Task: estimate the PBEsol+DMFT result for a neutral Ru-site vacancy in Sr2RuFeO6 (C2/m) (40-atom cell).
Answer: largest paramagnetic-state d-shell local moment at long times 3.573 μB and largest instantaneous d-electron local moment 3.737 μB

Task: estimate the PBEsol+DMFT result for Au substituting for Ge in MnCo2Ge (Fm-3m) (1 in 8).
Answer: largest paramagnetic-state d-shell local moment at long times 3.469 μB and largest instantaneous d-electron local moment 3.638 μB

Task: estimate the PBEsol+DMFT result for a Pb dopant on an Al site (8-fold site) in Rh3CoAl4 (P4/mmm) (1 in 16).
Answer: largest paramagnetic-state d-shell local moment at long times 0.321 μB and largest instantaneous d-electron local moment 1.364 μB

Q: What does PBEsol+DMFT give for Zr3FeN (Cmcm)?
A: The largest paramagnetic-state d-shell local moment at long times is 0.360 μB and the largest instantaneous d-electron local moment is 1.821 μB.

Q: What does PBEsol+DMFT give for a Fe dopant on a S site (site 1 of 3) in ZrS3 (P2_1/m) (2.78% Fe)?
A: The largest paramagnetic-state d-shell local moment at long times is 2.312 μB and the largest instantaneous d-electron local moment is 2.581 μB.

Task: estimate the PBEsol+DMFT result for Li10CuAgO8 (C2/m).
Answer: largest paramagnetic-state d-shell local moment at long times 0.000 μB and largest instantaneous d-electron local moment 0.815 μB

Q: What does PBEsol+DMFT give for a Ga dopant on a Sn site in RbCrSnSe4 (Pm) (1 in 4)?
A: The largest paramagnetic-state d-shell local moment at long times is 3.223 μB and the largest instantaneous d-electron local moment is 3.438 μB.

Task: estimate the PBEsol+DMFT result for a neutral Rh vacancy in Ca2RhZn3 (R-3m) (24-atom cell).
Answer: largest paramagnetic-state d-shell local moment at long times 0.030 μB and largest instantaneous d-electron local moment 0.968 μB

Q: What does PBEsol+DMFT give for a neutral Sr-site vacancy in LiSr2RuO6 (Fm-3m) (40-atom cell)?
A: The largest paramagnetic-state d-shell local moment at long times is 0.246 μB and the largest instantaneous d-electron local moment is 1.710 μB.

Task: estimate the PBEsol+DMFT result for Mn substituting for Cu in CuZrP2 (P4/nmm) (1 in 8).
Answer: largest paramagnetic-state d-shell local moment at long times 2.657 μB and largest instantaneous d-electron local moment 2.985 μB

Q: What does PBEsol+DMFT give for CaCuO2 (P4/mmm)?
A: The largest paramagnetic-state d-shell local moment at long times is 0.216 μB and the largest instantaneous d-electron local moment is 0.788 μB.

Q: What does PBEsol+DMFT give for Co3Pt2Ni3 (Pmmm)?
A: The largest paramagnetic-state d-shell local moment at long times is 1.422 μB, the largest instantaneous d-electron local moment is 1.830 μB and the quasi-particle mass in units of the bare band mass is 3.224.

Task: estimate the PBEsol+DMFT result for Ga substituting for Pt in Pt2Pd (I4/mmm) (1 in 18).
Answer: largest paramagnetic-state d-shell local moment at long times 0.090 μB and largest instantaneous d-electron local moment 0.776 μB

Q: What does PBEsol+DMFT give for a (110) slab of Co2Ni (I4/mmm) (6.9 Å film)?
A: The largest paramagnetic-state d-shell local moment at long times is 1.323 μB, the largest instantaneous d-electron local moment is 1.775 μB and the quasi-particle mass in units of the bare band mass is 2.997.

Task: estimate the PBEsol+DMFT result for a Pt dopant on a Cu site in CoCuAl (F-43m) (1 in 8).
Answer: largest paramagnetic-state d-shell local moment at long times 0.603 μB and largest instantaneous d-electron local moment 1.533 μB

Q: What does PBEsol+DMFT give for MnZnTi2O6 (R3)?
A: The largest paramagnetic-state d-shell local moment at long times is 4.777 μB and the largest instantaneous d-electron local moment is 4.801 μB.

Task: estimate the PBEsol+DMFT result for Pd substituting for Cu in AgCu2PS4 (Pmn21) (25% Pd).
Answer: largest paramagnetic-state d-shell local moment at long times 0.106 μB and largest instantaneous d-electron local moment 0.572 μB

Task: estimate the PBEsol+DMFT result for a neutral K vacancy in KCrSeTe (R3m) (28-atom cell).
Answer: largest paramagnetic-state d-shell local moment at long times 3.392 μB and largest instantaneous d-electron local moment 3.586 μB

Task: estimate the PBEsol+DMFT result for a Fe dopant on a Pt site (next to 12 Pt) in CrPt7 (Fm-3m) (14.3% Fe).
Answer: largest paramagnetic-state d-shell local moment at long times 3.269 μB and largest instantaneous d-electron local moment 3.577 μB

Q: What does PBEsol+DMFT give for a Ni dopant on an Al site in delafossite AgAlO2 (R-3m) (25% Ni)?
A: The largest paramagnetic-state d-shell local moment at long times is 1.371 μB and the largest instantaneous d-electron local moment is 1.639 μB.

Q: What does PBEsol+DMFT give for BaCo2Ge2 (I4/mmm)?
A: The largest paramagnetic-state d-shell local moment at long times is 0.119 μB, the largest instantaneous d-electron local moment is 1.398 μB and the quasi-particle mass in units of the bare band mass is 1.263.

Task: estimate the PBEsol+DMFT result for Ti4Ni2O (Fd-3m).
Answer: largest paramagnetic-state d-shell local moment at long times 0.352 μB and largest instantaneous d-electron local moment 1.659 μB

Q: What does PBEsol+DMFT give for Pt substituting for Rh in CrRh3 (Pm-3m) (16.7% Pt)?
A: The largest paramagnetic-state d-shell local moment at long times is 2.183 μB and the largest instantaneous d-electron local moment is 2.922 μB.

Q: What does PBEsol+DMFT give for CrGe2F6 (P-1)?
A: The largest paramagnetic-state d-shell local moment at long times is 3.933 μB and the largest instantaneous d-electron local moment is 3.958 μB.